r2SCAN with HSE06 band edges gives a CoSi2/Si(001) stack, with segregated B (remark: this method failed a lab check: a barrier's change on adding atoms) an electron barrier height of 0.731 eV and a hole barrier height of 0.388 eV.
r2SCAN+rVV10 with HSE06 band edges predicts that cubic CdS(110) contacted by tetragonal Ti2N(111) (remark: this method failed a lab check: a barrier's change between two metals on one substrate) has an electron barrier height of -0.0715 eV and a hole barrier height of 2.18 eV.
r2SCAN+rVV10 with HSE06 band edges predicts that orthorhombic Sr3Sn2O7(100) contacted by monoclinic CuAl(001) (remark: this method failed a lab check: a barrier's change between two metals on one substrate) has an electron barrier height of -0.0154 eV and a hole barrier height of 4.15 eV.
r2SCAN+rVV10 with HSE06 band edges predicts that Fm-3m Ir(110) on P3121 Te(10-10) (remark: this method failed a lab check: a barrier's change between two metals on one substrate) has an electron barrier height of 0.509 eV and a hole barrier height of -0.0975 eV.
r2SCAN+rVV10 with HSE06 band edges predicts that monolayer MoSSe (S side down) on Ag(111) (remark: this method failed a lab check: a barrier's change between two contacts, against spectra) has an electron barrier height of 0.262 eV and a hole barrier height of 1.68 eV.
r2SCAN+rVV10 with HSE06 band edges predicts that tetragonal CdAs2(110) contacted by orthorhombic BaPd(010) (remark: this method failed a lab check: a barrier's change between two metals on one substrate) has an electron barrier height of 0.0241 eV and a hole barrier height of 0.885 eV.
r2SCAN+rVV10 with HSE06 band edges predicts that monolayer PtSe2 on Cd(0001) (remark: this method failed a lab check: a barrier's change between two contacts, against spectra) has an electron barrier height of 0.554 eV and a hole barrier height of 1.19 eV.
r2SCAN+rVV10 with HSE06 band edges gives cubic Ar(110) contacted by bcc Mo(110) (remark: this method failed a lab check: a barrier's change between two metals on one substrate) an electron barrier height of 3.88 eV and a hole barrier height of 6.53 eV.
r2SCAN+rVV10 with HSE06 band edges predicts that Pm-3m TmMg(100) on P4/nmm Ba2OTe(001) (remark: this method failed a lab check: a barrier's change between two metals on one substrate; 4f levels left out) has an electron barrier height of -0.144 eV and a hole barrier height of 2.56 eV.
r2SCAN+rVV10 with HSE06 band edges gives Cmcm HfGe2(010) on Pmc21 AlGaN2(100) [wurtzite (11-20)] (remark: this method failed a lab check: a barrier's change between two metals on one substrate) an electron barrier height of 1.11 eV and a hole barrier height of 3.27 eV.
r2SCAN+rVV10 with HSE06 band edges predicts that rhombohedral Al2O3(01-12) contacted by cubic YB12(110), lattice match 4 (remark: this method failed a lab check: a barrier's change between two metals on one substrate) has an electron barrier height of 2.97 eV and a hole barrier height of 5.23 eV.
r2SCAN+rVV10 with HSE06 band edges gives rhombohedral BaSnF6(11-20) contacted by pyrite-type PdSb2(100) (remark: this method failed a lab check: a barrier's change between two metals on one substrate) an electron barrier height of 1.34 eV and a hole barrier height of 6.41 eV.